## oxygen adatom on Si-terminated NbSi₂(10-12) bearing 13.7 preadsorbed Si atoms per square nanometre, lateral cell area: 1.53 nm²
RPBE//rev-vdW-DF2 results
remark: the same calculation in rev-vdW-DF2 missed its lab check on clean surfaces; the surface itself rearranges; the layer has a lower arrangement that the search missed
adsorption energy difference from the bare surface (positive if weaker): 0.04 eV